Calculated properties

mBEEF predicts that Ba2CaRuSe6 [I4/m] has a magnetic moment of 0.0 μB per atom. r²SCAN gives tetragonal TiAu2Cu [P4/mmm, tetragonal] a magnetic moment of 0.2 μB per atom. HSE12s predicts that L12 MnNi3 [Pm-3m, cubic] (-0.8% isotropic strain within the (001) plane) has a magnetic moment of 1.7 μB per atom. Experiment gives unstrained MnNi3 (Cu3Au type (L1_2), Pm-3m) a saturation moment per atom of 1.02 μB. LAK gives TiHg [Pmma] a magnetic moment of 0.7 μB per atom. HSE predicts that rhombohedral MgCrBr6 [R-3, rhombohedral] has a magnetic moment of 0.2 μB per atom. MS-B86bl predicts that trigonal VSn2S2Se4 [P3m1, trigonal] has a magnetic moment of 0.1 μB per atom. r²SCAN gives FePtNi [I4mm] a magnetic moment of 1.4 μB per atom. v2-sregTM predicts that orthorhombic FeIr5 [Cmmm, orthorhombic] (uniaxial strain ε = +2.4% along [100]) has a magnetic moment of 0.0 μB per atom. r2SCAN+rVV10 gives cubic ScCo4Zn [F-43m, cubic] (uniaxial strain ε = +3% along [111]) a magnetic moment of 1.0 μB per atom. HSE gives cubic MnRhPtAl [F-43m, cubic] a magnetic moment of 1.3 μB per atom. HSE predicts that trigonal LaMnBiO6 [P312, trigonal] (remark: not the ground state) has a magnetic moment of 0.3 μB per atom. HSEsol predicts that orthorhombic Co4Pt [Immm, orthorhombic] (lattice parameters set to Co4Ni values) (remark: doubtful: the cell isn't fully relaxed) has a magnetic moment of 1.7 μB per atom. r²SCAN predicts that orthorhombic NiCuIn [Imma, orthorhombic] (lattice parameters set to NiAuIn values) has a magnetic moment of 0.0 μB per atom. r²SCAN predicts that VSn2I6 [C2/m] has a magnetic moment of 0.3 μB per atom. DD-r2SCANH gives rhombohedral Na2InRhCl6 [R3, rhombohedral] (lattice parameters set to Na2LiRhCl6 values) a magnetic moment of 0.2 μB per atom. TPSS gives hexagonal VSe [P6_3/mmc, hexagonal] (-1.6% isotropic strain within the (0001) plane) (remark: not the ground state) a magnetic moment of 1.4 μB per atom.